Computed values

As₃Ba (space group P2₁/c), (010) slab, 15.7 Å thick film / HSE06 / theoretical electronic band gap 0.0 eV
Hf3P (space group I-4), (110) surface, 15.0 Å film / HSE06 / E_vac − E_F 3.3 eV
C₂TaV (space group C2/m) / vdW-DF / density of electronic states g(E) within roughly 0.4 eV on either side of the Fermi level 0.459 states/eV per atom
CaCdV2O7 (space group C2) / HSE06+BSE / binding energy E_bind of the lowest momentum-direct exciton 1.792 eV / lowest optically allowed excitonic transition energy 3.322 eV / 589 nm refractive index with excitonic contributions included 2.063